Calculated properties

According to HSE06 hybrid DFT, the (100) face of tetragonal MgScHf (P4/nmm) (film thickness 11.1 Å) (remark: doubtful: it includes the strain energy of another functional's geometry) has an E_surf of 1.4 J/m2.
At the GGA-PBEsol level, the (110) face of tetragonal Hg2SeTe (I-42d) (film thickness 6.7 Å) shows an E_surf of 0.2 J/m2.